First-principles data

Calculations on HfSi₂GeO₈ (Cmm2) with DFT-LDA yield an electron effective mass of 0.48 m_e.
With hybrid DFT (HSE06), we obtain for InAl₂P₃ (Imm2) (2 GPa) a calculated smallest direct gap of 2.312 eV.
Calculations on Mg₅ZnO₆ (P6̄m2) (2 GPa) with PBEsol0 yield a calculated band gap of 5.1 eV.
With MACE-MPA-0 (machine-learned potential), we obtain for LaCoNiAs2 (F222) a volume of 17 Å³/atom.
Calculations on KBaLaWO₆ (F4̄3m) with DFT (PBEsol) yield a calculated smallest direct gap of 2.565 eV.
Calculations on Ni₂CuIn (P4/mmm) with DFT (PBEsol) yield a bulk modulus of 164 GPa.
Calculations on AlPO2S2 (P1) with DD-RSH-CAM yield a calculated smallest direct gap of 6.322 eV.
With DFT-LDA, we obtain for La₂C₂P₄ClF (Pm) a calculated band gap of 0.0 eV.